## a-InGaZnO4 obtained at a quenching rate of 3 K ps⁻¹, In atom (bonded to 6 O at 2.15 to 2.34 Å), melt-quench model no. 4, without defects
HSE06 on r2SCAN geometries results
remark: such values missed their lab check, which had only other elements; a learned potential made the glass; the sign means little, as η is near 1
¹¹⁵In C_Q: 117 MHz